Calculated properties

amorphous InGaZnO4 with 6.9 OH per nm², surface Ga atom (bonded to 5 O; 4.4 Å below the adsorbate-free surface's top heavy atom) beside intact adsorbed AlMe2Cl, coverage 0.86 per nm²
functional: r2SCAN ΔSCF on r2SCAN+rVV10 geometries
remark: its lab check passed, but had no case like this; one small patch, and a learned potential made the glass; the surface is metastable, as it has a lower form; its calibration, in a metal, may not carry over; a bond of the surface opens
Ga 2p3/2 BE (vs. E_vac of the adsorbate-free surface, one-point calibration to experiment): 1122.01 eV